Simulation summary

When the gas-phase reaction PbCl3 → PbCl2 + Cl is calculated with PBE0-D3(BJ), the Pb-Cl distance to the leaving ligand in the reactant is 2.444 Å, the total Wiberg-Mayer bond order to the leaving ligand is 0.83, the relaxed force constant of the bond that breaks is 157 N/m, the Bader charge on the leaving ligand in the reactant is -0.46 e and the electronic dissociation energy to unrelaxed fragments is 126 kJ/mol.